Computed values

crystal; system; theory; remark; log10 of the rate of crossing the barrier in s⁻¹ (from the gas at 1 Torr, per free site, 100 °C); log10 of the rate of crossing the barrier in s⁻¹ (from the gas at 1 Torr, per free site, 200 °C); log10 of the rate of crossing the barrier in s⁻¹ (from the gas at 1 Torr, per free site, 300 °C); log10 of the rate of crossing the barrier in s⁻¹ (from the gas at 1 Torr, per free site, 400 °C)
SiO2(101) (α-cristobalite, 4.9 single silanols/nm²); "reaction O-InMe2* + H → O-InMe(CH2)* + H2 (hydrogen abstraction by a radical; following O-H* + InMe3 → O-InMe2* + CH4; the grafted In is bonded to one O and one OH of the surface), slab area 1.63 nm² per cell"; transition-state theory on RPBE//r2SCAN+rVV10; not checked against measurements; 2.8; 3.4; 3.9; 4.2